Calculated properties

With rev-vdW-DF2, we obtain for the cyclo-C(CC)CCHCHCHCH adsorption structure on Ru(10$\bar{1}$5) (remark: this method missed its lab check) a formation energy with CH$_{4}$(g) and H$_{2}$(g) as reference states of 7.03 eV. Calculations on one added water molecule (whole or as two hydroxyls) in amorphous InGaZnO4 of low density (5.53 g/cm³) (at a site beside a void where it rests at charge 0 as two hydroxyls, with O bonded to Zn at 1.92 Å, In at 2.13 Å, and O bonded to Zn at 1.89 Å, Zn at 1.93 Å, Fermi level at the conduction band minimum, against water vapour) with DFT-HSE06 (remark: a learned potential made the glass; not checked against measurements, and a related check on crystals missed; without dispersion; one site in one model) yield a ΔE$_{f}$ (charge 0) of -0.82 eV. Calculations on CH$_{3}$CH(CH$_{2}$)CH$_{3}$ adsorbed on IrAl(110) exposing both Al and Ir atoms with rev-vdW-DF2 (remark: this method missed its lab check) yield a formation energy with CH$_{4}$(g) and H$_{2}$(g) as reference states of 2.08 eV. Calculations on one F atom replacing one O atom in a-In$_{2}$O$_{3}$ (at an O site originally bonded to In at 2.15 Å, In at 2.17 Å, In at 2.20 Å, In at 2.33 Å, Fermi level at the conduction band minimum, against ½F2 and ½O2) with DD-PBE0 (remark: a learned potential made the glass; not checked against measurements; one site in one model) yield a ΔE$_{f}$ (charge +1) of -0.87 eV. Calculations on cyclic CH(SiI$_{2}$)CHCHCHCH adsorbed on the Si-terminated TiSi(210) surface (lattice parameters b < c < a) with r²SCAN+rVV10//rev-vdW-DF2 (remark: the same calculation in rev-vdW-DF2 missed its lab check; some starts fell apart, so it may be short-lived) yield a ΔE$_{form}$ (ref. HI(g), SiH$_{4}$(g), CH$_{4}$(g), H$_{2}$(g)) of 2.74 eV. Calculations on Cl_O in amorphous In-Ga oxide (In:Ga = 3:1) (at an O site originally bonded to Ga at 1.81 Å, Ga at 1.99 Å, In at 2.10 Å, Fermi level at the conduction band minimum, against ½Cl2 and ½O2) with DFT-r2SCAN (remark: a learned potential made the glass; not checked against measurements; one site in one model; in a larger cell the conduction band may take its electrons; the ion has left its site, so it's more like an interstitial near a neutral vacancy) yield a ΔE$_{f}$ (charge -1) of 3.25 eV. Calculations on cyclo-CH$_{2}$CH$_{2}$CHCHCH adsorbed on the Ni/Si-terminated NiSi(111) surface with RPBE//rev-vdW-DF2 (remark: the same calculation in rev-vdW-DF2 missed its lab check) yield a formation energy with CH$_{4}$(g) and H$_{2}$(g) as reference states of 4.75 eV. With optB88-vdW//rev-vdW-DF2, we obtain for Mo((CH3)3CN)2(CH3NCH2)(N(CH3)2) adsorbed on Si-terminated hexagonal MoSi2(10-11) (remark: the same calculation in rev-vdW-DF2 missed its lab check) a ΔE$_{form}$ (ref. Mo(s), CH$_{4}$(g), NH$_{3}$(g), H$_{2}$(g)) of 7.61 eV.